Calculated properties

K2ReI6 (P21/c) / r2SCAN+rVV10 / mean spins with what they induce (Re) 3 μB
LaScIrO6 (P-31c) / r²SCAN / mean spins with what they induce (Ir) 2.89 μB
MnSe8V4 (F-43m, no. 216) / r²SCAN / mean spins with what they induce (Mn) 4.57 μB / mean spins with what they induce (V) 1.61 μB
mangangordonite (MnAl2(PO4)2(OH)2·8H2O) / r2SCAN+U / mean spins with what they induce (Mn) 5 μB
Ag2NiO6Te (P-1, no. 2) / r²SCAN / mean spins with what they induce (Ni) 1.9 μB
CuO8W2Zn (P1, no. 1) / r2SCAN+U / mean spins with what they induce (Cu) 1 μB
BiCrO6Sn (P4_2nm, no. 102) / r2SCAN+U / mean spins with what they induce (Cr) 3 μB
V2Ni3Si (R-3m) / r²SCAN (remark: With all its spins parallel, the crystal lies 12 meV per spin above this order in r2SCAN, which is far less than in the model. So its spins don't follow the model, and none of these values can be relied on) / mean spins with what they induce (V) 2.28 μB
PdPtV2 (Cmmm, no. 65) / r²SCAN (remark: With all its spins parallel, the crystal lies 57 meV per spin above this order in r2SCAN, which is far less than in the model. So its spins don't follow the model, and none of these values can be relied on) / mean spins with what they induce (V) 1.29 μB
CoGa2Zr6 (P-62m, no. 189) / r²SCAN / mean spins with what they induce (Co) 0.07 μB
Mg2Al3VS8 (R-3m) / r²SCAN / mean spins with what they induce (V) 2 μB
AlFe3Li4O8 (R-3m, no. 166) / r2SCAN+U / mean spins with what they induce (Fe) 5 μB